Computed values

adsorbed cyclo-C(CHCH)CH(O)CHCHCHCH on the (10-15) surface of ruthenium by rev-vdW-DF2 → net charge of the adsorbed species by Bader analysis -1.38 e, adsorption-induced work function change at a coverage of one adsorbate per 1.35 nm² -0.36 eV, upper end of the adsorbate's harmonic vibrational spectrum 3077 cm-1
NH2 on F/Mo(321) at an F precoverage of 7.2 atoms/nm², periodic surface cell of 1.11 square nanometres by rev-vdW-DF2 → net charge of the adsorbed species by Bader analysis -0.48 e, adsorbate-induced work function change -0.25 eV, upper end of the adsorbate's harmonic vibrational spectrum 3384 cm-1
CNC(CH2)NC on O/Rh(111) at an O precoverage of 9.9 atoms/nm², periodic surface cell of 1.01 square nanometres by rev-vdW-DF2 (remark: the layer rearranges into a higher form than its reference, and a lower one may exist; the search may have missed a lower arrangement of the layer) → net charge of the adsorbed species by Bader analysis -0.19 e, adsorbate-induced work function change -0.96 eV, upper end of the adsorbate's harmonic vibrational spectrum 3207 cm-1
imidazole adsorbed on amorphous SiO2 with 4.1 Si-CH3 per nm², associative (non-dissociative) adsorption at 0.69 nm⁻² by r2SCAN+rVV10 (remark: one small patch, and a learned potential made the glass) → net charge of the adsorbed species by Bader partitioning 0.01 e, VL shift upon adsorption 0.28 eV